First-principles data

Co2HfSi2 (I4/mmm, No. 139) by r²SCAN -> slope of ω(P) for the highest-energy phonon 4.5 cm-1/GPa, −d ln ω_max/d ln V 1.75, smallest Gruneisen parameter of phonon modes at 50 cm-1 and above 1.19, B 206 GPa
NiSrF4 (Cmc21, No. 36) by r2SCAN+U -> slope of ω(P) for the highest-energy phonon 9.5 cm-1/GPa, −d ln ω_max/d ln V 1.36, smallest Gruneisen parameter of phonon modes at 50 cm-1 and above 0.2, B 73 GPa
yttrium gallium garnet (Ga5Y3O12) by r²SCAN -> slope of ω(P) for the highest-energy phonon 4.8 cm-1/GPa, −d ln ω_max/d ln V 1.13, smallest Gruneisen parameter of phonon modes at 50 cm-1 and above 0.7, B 176 GPa [measured: bulk modulus 175 GPa (garnet, single crystal, from measured elastic constants, Brillouin scattering)]
alpha-ThC2 (C2/c, No. 15) by r²SCAN -> slope of ω(P) for the highest-energy phonon 2.9 cm-1/GPa, −d ln ω_max/d ln V 0.23, smallest Gruneisen parameter of phonon modes at 50 cm-1 and above 0.23, B 122 GPa
spinel CoFe2O4 (Fd-3m) by r2SCAN+U -> slope of ω(P) for the highest-energy phonon 4.6 cm-1/GPa, −d ln ω_max/d ln V 1.28, smallest Gruneisen parameter of phonon modes at 50 cm-1 and above -0.2, B 183 GPa [measured: bulk modulus 179.4 GPa (inverse spinel, 298 K, reciprocal of measured compressibility)]
Al2Au2Sr (P4/nmm, No. 129) by r²SCAN -> slope of ω(P) for the highest-energy phonon 9.6 cm-1/GPa, −d ln ω_max/d ln V 2.80, smallest Gruneisen parameter of phonon modes at 50 cm-1 and above 1.3, B 82 GPa
Sn2CdBeP4 (I-4, No. 82) by r²SCAN -> slope of ω(P) for the highest-energy phonon 14.1 cm-1/GPa, −d ln ω_max/d ln V 1.95, smallest Gruneisen parameter of phonon modes at 50 cm-1 and above -0.8, B 72 GPa
CoRu (Pmma) by r²SCAN -> slope of ω(P) for the highest-energy phonon 2.3 cm-1/GPa, −d ln ω_max/d ln V 2.22, smallest Gruneisen parameter of phonon modes at 50 cm-1 and above 1.8, B 249 GPa